Simulation summary

| Formula | Space group | System | Functional | Remark | Result |
|---|---|---|---|---|---|
| amorphous ternary oxide containing gallium and zinc in a mole ratio of 1 to 1 | - | O atom (of a hydroxyl; neighbours Ga at 1.91 Å (which has 4 O), Zn at 2.03 Å (4 O), Zn at 2.12 Å (4 O); H at 1.027 Å; 1.03 Å from the defect) at interstitial H (charge -1; as a hydroxyl; nearest metals Zn at 2.5 Å, Ga at 2.5 Å, Zn at 2.5 Å, Ga at 2.6 Å and Ga at 3.0 Å) | LAK ΔSCF on r2SCAN geometries | a learned potential made the glass; metals trap two of the electrons; includes a lasting rearrangement of the glass; without the cell's charged background, about 0.2 eV higher per unit of positive charge | oxygen 1s core-level binding energy minus its mean value in the film without defects 1.69 eV |
| amorphous ternary oxide containing indium and zinc in a mole ratio of 1 to 5 | - | O atom (bonded to 5 Zn; to 4 Zn without the defect; 3.32 Å from the defect) at interstitial H (charge -1; as H on metal; nearest metals Zn at 1.6 Å, Zn at 1.8 Å, Zn at 2.2 Å, Zn at 3.3 Å and Zn at 3.3 Å) | r²SCAN | not checked against measurements; a learned potential made the glass; usually not the lowest form at this charge; includes a lasting rearrangement of the glass; without the cell's charged background, about 0.2 eV higher per unit of positive charge; with the core hole its sign may differ | initial-state O 1s binding energy relative to the average for oxygen in the defect-free film 0.09 eV; initial-state O 1s core-level binding energy shift relative to the same atom in the defect-free structure 0.03 eV |
| reaction Ru(acac)* → Ru* + acac* on Al/Ru-terminated RuAl(110) | - | acac: acetylacetonate | RPBE//rev-vdW-DF2 | - | activation energy from the adsorbed reactant 0.69 eV |
| oxidation of the Ge–Si bond in the SiGe cluster model Ge(OH)F2-SiH3 by H2O2 in aqueous solution | - | 3 more waters included explicitly, 1 mol dm⁻³ etchant, oxidation proceeds stepwise | ωB97M-V/C-PCM//B3LYP-D4 | this method missed its lab check; probably too high, as this functional overestimates saddles with a long O-O bond; ωB97M-V's barriers for Ge and SiGe are far above those from measured etch rates | ΔG‡(25 °C, largest rise from reactants or any earlier minimum) 89.5 kJ mol⁻¹; log₁₀(k_TST/s⁻¹) per bond (25 °C, [etchant] = 1 M) -2.9 |
| ScAl | Pm-3m | Fe migration by the vacancy mechanism, on Sc's site, paired with a vacancy of Sc | PBEsol on r2SCAN geometries | the same calculation in r2SCAN missed its lab check; may not be converged with the cell's size | Ea for diffusion at constant cv 1.26 eV |
| H-terminated Si(111) (one H per surface Si atom) | - | etch step (*Si)3Si(CH3) + H2O(g) → (*Si)2Si(CH3)(OH) + *SiH (H2O breaking the Si-Si back bond), 1.15 nm² surface cell | r2SCAN+rVV10 | its k-points omit Γ, so the gap may be too wide | vacuum-aligned HOMO level of the starting slab -4.89 eV; E_LUMO − E_vac of the slab before reaction -3.47 eV |
| solid Ga2(C9H14N2)2(Me)2 (C9H14N2 has SMILES CC(C)(C)[N-]Cc1ccc[n-]1) | - | hypothetical molecular crystal isostructural with its aluminum counterpart, space group C2/c, 4 formula units per primitive cell | rev-vdW-DF2 | - | D_calc 1.484 g/cm³; cell edge length parallel to the unique axis 15.078 angstrom |
| amorphous multicomponent oxide with In, Ga and Zn cations in a mole ratio of 1:3:6 | - | O atom (bonded to 1 In and 3 Zn; 2.70 Å from the defect) at an O vacancy (charge 0; the missing O was bonded to 1 Ga and 3 Zn; nearest metals Zn at 1.5 Å, Ga at 2.2 Å, Zn at 2.4 Å, Zn at 2.6 Å and Ga at 3.1 Å) | r²SCAN | not checked against measurements; a learned potential made the glass; it may ionize in a larger cell; with the core hole its sign may differ | initial-state O 1s binding energy relative to the average for oxygen in the defect-free film -0.27 eV; initial-state O 1s core-level binding energy shift relative to the same atom in the defect-free structure 0.32 eV |
| hydroxylated m-HfO2(001) at a bridging OH coverage of 7.6 nm⁻² | - | surface O atom (bonded to 2 Hf, and to Zn of the adsorbate; 0.7 Å below the adsorbate-free surface's top heavy atom; one of 2 alike) beside the adsorbed product of the step O-H* + ZnEt2 → O-ZnEt* + C2H6, adsorption density 0.95 nm⁻² | r2SCAN+rVV10 | the product may have lower forms | shortest O–Hf bond length 2.04 angstrom; max. O-Hf bond distance 2.07 angstrom; surface–adsorbate O–Zn bond length 2.01 angstrom |
| vapor-phase ligand metathesis of In(C2H5)F2 with Zn(C2H5)2 giving In(C2H5)2F and Zn(C2H5)F | - | - | PBE0-D3(BJ)//ωB97X-D3(BJ) | not checked against measurements; the saddle lies below the separated products | enthalpy of activation at 298 K (singlet pathway, from separated reactants) -44.9 kJ mol⁻¹ |
| InGaZnO4 in the amorphous state | - | In atom (bonded to 6 O; 3.77 Å from the defect) at an O vacancy with one H 4.0 Å away (charge -1; as H on metal; the missing O was bonded to 1 In, 1 Ga and 1 Zn; the metals nearest to the vacant site are Ga at 1.4 Å, In at 1.7 Å, Zn at 2.2 Å, Zn at 3.3 Å and In at 3.5 Å) | HSE06 on r2SCAN geometries | such values missed their lab check, which had only other elements; a learned potential made the glass; metals trap two of the electrons, and in HSE06 such forms are almost never as stable as charge +1 | ¹¹⁵In quadrupolar coupling constant C_Q -276 MHz |
| cubic diamond (C) | - | Sn–Be defect pair (Sn_C–Be_C), charge +1, spin 1/2, about Cs symmetry, nucleus: C with 4 C at 1.52 to 1.55 Å, 2.37 Å from the atom with the most spin, mean of 4 alike | r2SCAN on HSE06 geometries | - | Voronoi spin population of the atom 0.019 electrons |